First-principles data

[HISS] N vacancy near the interface of a SiO2 layer on top of Si3N4, 3-coordinated site (all Si) in amorphous Si3N4, 0.3 Å away from interface 2 (remark: one site in one model; the same calculation in HSE06 missed its lab check): (+1/-1) charge transition level above the VBM of amorphous Si3N4 = 3.20 eV